First-principles data

[HISS + one-dimensional multiphonon theory with HSE06 coupling] monoclinic hafnia in P21/c, Sn_{Hf}–v_{O} complex, O site surrounded by 3 Hf atoms averaging 2.08 Å away, m_tot(q = +1) = 1 μB, m_tot(q = 0) = 0 μB (remark: one charge is never the lowest (negative U); other routes probably dominate; such values missed their lab check badly, and real capture can be far faster): electron capture cross-section σ_n at room temperature via direct multiphonon emission, defect charge q = +1 before capture = 8e-20 cm²